r2SCAN predicts that Au on Si's site in IrSi in Pnma (rich limits set by the pure elements or spontaneous vacancies, ignoring other compounds) (remark: not checked against measurements) has a defect formation energy of dissolved Au, Ir-rich chemical potentials, bulk Au reference of 1.98 eV and a defect formation energy of dissolved Au, Si-rich chemical potentials, bulk Au reference of 3.44 eV.
PBE0-D3(BJ)//ωB97X-D3(BJ) predicts that the ligand-exchange pathway from WOF4 + BCl3 to WOClF3 + BCl2F in the gas phase (remark: not checked against measurements) has an enthalpy change of the reaction at 298 K of -35.4 kJ mol⁻¹.